Calculated properties

| Compound | Space group | System | Functional | Result |
|---|---|---|---|---|
| hexagonal La₂O₃ | #164 | complex formed by substitutional Sr on the La site and substitutional Sr on the La site | hybrid DFT (HSE06) | total spin moment for q = -2 0 μB |
| Y₂ZnO₄ | #12 | substitutional Cl on the O site, 4i site at (0.3, 0, 0.93) | r²SCAN with HSE06 band edges | zero-phonon energy for hole capture at a centre of charge -1 2.39 eV; structural relaxation energy after a defect of charge -1 captures a hole 1.04 eV; mean phonon energy ħω for hole capture at q = -1 41 meV; lower limit of the Huang-Rhys parameter for hole capture at q = -1 25.5; classical hole capture barrier from the configuration coordinate diagram (initial charge -1) 0.43 eV; vertical emission energy for radiative hole capture by the -1 state 1.34 eV |
| SrMgP₃O₂N₅ | #14 | substitutional C on the N site, Wyckoff position 4e (0.32, 0.02, 0.7), at the chemical potential limit most favorable to the defect | r²SCAN with HSE06 band edges | E_f(q = +1, EF = E_VBM) 1.67 eV; E_f(q = 0, EF = E_VBM) 2.34 eV; E_f(q = -1, EF = E_VBM) 4.56 eV |
| Y₆In₂C (1 0 0) surface | #225 | outermost layer Y₂In₂, subsurface Y₄C and, on the other side, outermost layer Y₄C, subsurface Y₂In₂ | DFT (r2SCAN) | mean E_surf 1.06 J m⁻²; azimuthally averaged mean surface stress (tensile > 0) 1.2 N/m |